near-interface N vacancy in Al2O3/Al0.25Ga0.75N(0001), 0.9-Å depth in Al0.25Ga0.75N relative to interface 2, (000-1) (N-polar) Al0.25Ga0.75N face adjoining Al2O3, bonded to 1 Al plus 3 Ga atoms
functional: r²SCAN
remark: one site in one model; one charge is only metastable; the same calculation in HSE06 missed its lab check
transition level above valence band of Al0.25Ga0.75N (+1/0): 2.98 eV
transition level above valence band of Al0.25Ga0.75N (0/-1): 3.43 eV

Al vacancy in the near-interface region of SiO2 on polar-face Al0.25Ga0.75N, 0.6 Å into the Al0.25Ga0.75N from interface 1, the metal face, (0001), of Al0.25Ga0.75N against SiO2, at a site bonded to 3 N + 1 O
functional: r²SCAN
remark: one site in one model; the defect moves or rebonds away from this site; includes a wider rearrangement of the stack; not converged with the cell's size; the same calculation in HSE06 missed its lab check
transition level above valence band of Al0.25Ga0.75N (+3/+2): 0.51 eV